| crystal | space group | case | theory | remark | electron affinity χ [eV] | experiment |
|---|---|---|---|---|---|---|
| ZrLi2O3(100) surface | Cmmm | 10.5 Å film | SCAN | - | 2.17 | - |
| ZnMgSe2(100) surface | Pmn2_1 | 4.1 Å film | DFT-LDA | - | 3.67 | - |
| PbCs2F2Cl2(100) surface | I4/mmm | 7.3 Å film | N12-SX | - | 1.17 | - |
| SnPb4SSe4(010) surface | C2/m | 4.3 Å film | r2SCAN meta-GGA | - | 3.15 | - |
| BaCa4Te5 | C2/m | (110) surface, 8.6 Å film | HSE12s | - | 2.81 | - |
| Ga3In3SeTe5 | Cm | two-dimensional structure, 1 layer | r2SCAN+D4 | doubtful | 3.60 | - |
| CdSeO4(100) surface | Pmn2_1 | 13.1 Å film | HSE06@PBE | - | 5.26 | - |
| KO | Cmce | (110) surface, 7.2 Å film | DFT-LDA | - | 1.23 | - |
| Zn2CaSrSi2(11-20) surface | P-3m1 | 8.4 Å film | HSE06 hybrid DFT | - | 2.94 | - |
| InK4Br5(001) surface | I4/m | 13.1 Å film | HISS | - | 1.19 | - |
| AcTlI | - | sheet | HISS | - | 3.36 | - |
| Cd3BeS2Te2(11-20) surface | R3m | 10.5 Å film | HSE06 hybrid DFT | - | 3.75 | - |
| CaOBr | C2/m | two-dimensional structure, 3 layers | r2SCAN+D3(BJ) | - | 4.39 | - |
| anatase (TiO2) | - | (101)-oriented surface, 10.5 Å film | r2SCAN+D3(BJ)-ATM | - | 4.89 | TiO2 (anatase, I41/amd): electron affinity 4.1 eV (conduction band minimum relative to vacuum) |
| ZnHg4Se2Te3(100) surface | Imm2 | 4.4 Å film | HSE06 hybrid DFT | - | 3.76 | - |
| BaSr2O3 | Immm | (100) surface, 3.7 Å film | HSE06 hybrid DFT | - | 0.98 | - |